Computed values

- cobalt gold sulfide Co$_{5}$AuS$_{8}$ [F$\bar{4}$3m]: r2SCAN L* 72, CIELAB a* 1, b* 2, C* 2
- Ca-Pd-Ag compound Ca$_{5}$Pd$_{2}$Ag$_{2}$ [Cmce]: r2SCAN interband contribution to ε$_{2}$ at 3 eV 5.3, interband contribution to ε$_{2}$ at 5 eV 3.1
- Ta3RuN [Cmcm]: r2SCAN interband contribution to ε$_{2}$ at 3 eV 17, interband contribution to ε$_{2}$ at 5 eV 12
- Zr-Nb-Ru compound Zr$_{2}$NbRu$_{3}$ [Cmmm]: r2SCAN interband contribution to ε$_{2}$ at 3 eV 25, interband contribution to ε$_{2}$ at 5 eV 15
- Ac-Ag-Cd compound AcAg$_{4}$Cd$_{2}$ [I4/mmm]: r2SCAN unscreened Drude ħω_p 5.04 eV, minimum principal-axis bare plasma energy ħω_p,min 4.88 eV, energy of the lowest-lying plasmon 7.22 eV, LSPR quality factor −ε′/ε″ (λ = 633 nm) 0.70, solar energy absorption of an opaque layer 33 %, visible transmittance T$_{vis}$ at a film thickness of 10 nm 32 %
- Ca-Ag-Au compound Ca$_{3}$Ag$_{2}$Au$_{4}$ [C2/m]: r2SCAN width of the energy range where the principal components of Re ε differ in sign 0.00 eV, average interband ε₂ between 800 and 2500 nm 18
- MgVB4 [P6/mmm]: r2SCAN elastic constant C$_{11}$ 587 GPa, elastic constant C$_{12}$ 50.3 GPa, elastic constant C$_{13}$ 31.2 GPa, elastic constant C$_{33}$ 386 GPa, elastic constant C$_{44}$ 109 GPa
- scandium technetium oxide Sc$_{5}$Tc$_{2}$O$_{12}$ [C2/m]: r2SCAN electron effective mass m* 2.70 m0
- Cu$_{2}$GaSbS$_{4}$ [Pmn2$_{1}$]: HSE06 computed E$_{gap}$ 1.28 eV
- Sc-W-Mo compound ScWMo [Imma]: r2SCAN interband contribution to ε$_{2}$ at 0.5 eV 93, interband contribution to ε$_{2}$ at 0.75 eV 67, interband contribution to ε$_{2}$ at 1 eV 34, interband contribution to ε$_{2}$ at 1.25 eV 26, interband contribution to ε$_{2}$ at 1.5 eV 26, interband contribution to ε$_{2}$ at 2 eV 36
- V-Cr-Rh-Ir compound VCrRhIr [Pmmm]: r2SCAN net spin moment 0.00 Bohr magnetons per atom
- NpPu2Cl8 [C2/m]: r2SCAN+rVV10 volume per atom 25.4 Å³/atom
- Ca2AgFeO3Se [P4/nmm]: r2SCAN ΔH$_{f}$ -2.05 eV atom⁻¹
- scandium tin phosphide Sc$_{2}$SnP [Cmcm]: r2SCAN L* 73, CIELAB a* -2, b* 3, C* 3
- Zr-Zn-Sn compound Zr$_{4}$ZnSn [P4/mcc]: r2SCAN C$_{abs}$/V of a small sphere in water (400–700 nm) 17 μm²/μm³, C$_{abs}$/V of a small sphere in water (700–1350 nm) 6.2 μm²/μm³
- calcium hafnium oxide CaHf$_{7}$O$_{15}$ [P$\bar{1}$]: r2SCAN electron DOS effective mass 7.3 m0, effective density of states at the conduction band edge at 300 K 5e+20 cm^-3, energy separation to the next conduction band 0.01 eV, effective mass of holes 2.8 m0, hole density-of-states effective mass 4.5 m0, effective density of states for holes at T = 300 K 2.4e+20 cm^-3
- lanthanum magnesium carbide La$_{3}$MgC$_{4}$ [C2/m]: r2SCAN average Bader volume per La atom 23.0 Å³, average Bader volume per Mg atom 11.5 Å³, average Bader volume per C atom 15.7 Å³
- sodium europium telluride NaEu$_{2}$Te$_{3}$ [C2/c]: r2SCAN+rVV10 worst-axis resistivity scaling figure of merit ρ$_{0}$ × λ 92.7 ×10⁻¹⁶ Ω m², charge-current spin polarization P$_{j}$ 100 %
- potassium chromium vanadium selenide K$_{3}$Cr$_{2}$VSe$_{6}$ [C2/m]: HSE06 computed direct band gap 1.56 eV
- copper palladium fluoride CuPd$_{3}$F$_{9}$ [Cc]: r2SCAN modulus of rigidity 15.2 GPa, E-modulus 38.8 GPa, Poisson ratio (ν) 0.28, volumetric mass density 4.82 g cm⁻³, bulk modulus 28.7 GPa, elastic anisotropy (universal index) 0.69
- sodium zirconium oxide Na$_{6}$ZrO$_{5}$ [I4mm]: r2SCAN hole effective mass in the ab plane 3.1 m0, hole effective mass along c 9.3 m0
- Y2Mg3Zn2 [C2/m]: r2SCAN Y 4d orbital occupancy per atom 2.6, Y 4d-band center vs. E$_{F}$ (occupied states) -1.43 eV, Zn 3d orbital occupancy per atom 9.9, Zn 3d-band center vs. E$_{F}$ (occupied states) -7.33 eV
- Ni-Ir compound Ni$_{2}$Ir [Pnma]: r2SCAN ΔH$_{f}$ 0.03 eV atom⁻¹
- Zr-Rh-Au compound Zr$_{2}$RhAu$_{3}$ [P4mm]: r2SCAN Zr 4d projected DOS at the Fermi level (states/eV per Zr atom) 0.75, Rh 4d projected DOS at the Fermi level (states/eV per Rh atom) 0.64, Au 5d projected DOS at the Fermi level (states/eV per Au atom) 0.053
- Ti-V-Mo compound TiV$_{4}$Mo [F$\bar{4}$3m]: r2SCAN interband contribution to ε$_{2}$ at 3 eV 18, interband contribution to ε$_{2}$ at 5 eV 9.6
- iron tantalum selenide FeTa$_{2}$Se$_{4}$ [C2/m]: HSE06 computed E$_{gap}$ 0.00 eV
- Hf-Nb-Ga compound HfNb$_{2}$Ga$_{4}$ [I4/mmm]: r2SCAN interband contribution to ε$_{2}$ at 0.5 eV 61, interband contribution to ε$_{2}$ at 0.75 eV 49, interband contribution to ε$_{2}$ at 1 eV 37, interband contribution to ε$_{2}$ at 1.25 eV 31, interband contribution to ε$_{2}$ at 1.5 eV 27, interband contribution to ε$_{2}$ at 2 eV 19
- yttrium bismuth telluride Y$_{6}$BiTe$_{5}$ [C2/m]: r2SCAN+rVV10 worst-axis resistivity scaling figure of merit ρ$_{0}$ × λ 18.1 ×10⁻¹⁶ Ω m²
- Cs2MnF4 [I4/mmm]: r2SCAN+U shifted to the HSE06 gap photon energy hν at the 1 per micron onset of direct absorption 6.35 eV, computed absorption threshold measured from the band-gap energy 1.16 eV, photon energy hν at the 10 per micron onset of direct absorption 7.85 eV, α$_{direct}$ at λ = 589 nm 0.00 per μm, photovoltaic efficiency limit of a 0.5 μm film from direct optical transitions 0.0 %
- LaRh$_{3}$SiB [Cmcm]: r2SCAN D(E$_{F}$) 0.24 per eV per atom
- Zr-Ti-Co compound ZrTiCo [Imma]: r2SCAN D(E$_{F}$) 0.71 per eV per atom
- sodium strontium indium bromide NaSr$_{2}$InBr$_{6}$ [R3]: r2SCAN+rVV10 distance to the convex hull 67 meV per atom, cohesion energy 3.55 eV atom⁻¹, volumetric mass density 3.69 g cm⁻³